Calculated properties

Q: What does PET-OMAD-S (machine-learned potential) give for Pb2HgH6 [I4/mmm]?
A: The lowest optical phonon at the zone centre (negative if imaginary) is -515.9 cm⁻¹.

Q: What does LDA give for fluorite-type CoSi2 (-3% uniaxial strain parallel to [110])?
A: The lowest optical phonon at the zone centre (negative if imaginary) is 336.4 cm⁻¹.

Task: estimate the PET-OMAD-S (machine-learned potential) result for CaZrGe2Si2 [Imm2].
Answer: lowest optical phonon at the zone centre (negative if imaginary) 47.62 cm⁻¹

Task: estimate the MACE-MPA-0+D3(BJ) (machine-learned potential) result for c-BN (-1.2% uniaxial strain parallel to [110]).
Answer: lowest optical phonon at the zone centre (negative if imaginary) 977.9 cm⁻¹

Task: estimate the PBE result for HgS [P3221].
Answer: lowest optical phonon at the zone centre (negative if imaginary) 33.95 cm⁻¹

Q: What does PBEsol give for In2AlP2As [P3m1]?
A: The lowest optical phonon at the zone centre (negative if imaginary) is 44.00 cm⁻¹.

Q: What does SevenNet-0 (machine-learned potential) give for Hf2ZrTiS8 [I-42m]?
A: The lowest optical phonon at the zone centre (negative if imaginary) is 46.36 cm⁻¹.

Q: What does PET-OMat-S (machine-learned potential) give for TiSiO4 [Cmmm]?
A: The lowest optical phonon at the zone centre (negative if imaginary) is 86.89 cm⁻¹.